DFT results

With HSE06 hybrid DFT, we obtain for monoclinic InAl4GaN6 (Cm, #8) a calculated electronic band gap of 4.1 eV. Calculations on orthorhombic V2Al (Cmcm, #63) (+1% biaxial strain in the (010) plane) with HISS yield a calculated electronic band gap of 0.0 eV.